First-principles data

We ran DFT (r2SCAN) on Ag2GeAsSe4 in P1 and found that its 4d-projected local density of states at the Fermi level per eV per silver atom is 0.29, its 4s-projected local density of states at the Fermi level per eV per germanium atom is 0.24, its 4p-projected local density of states at the Fermi level per eV per germanium atom is 0.17, its 4s-projected local density of states at the Fermi level per eV per arsenic atom is 0.073, its 4p-projected local density of states at the Fermi level per eV per arsenic atom is 0.097 and its 4p-projected local density of states at the Fermi level per eV per selenium atom is 0.67.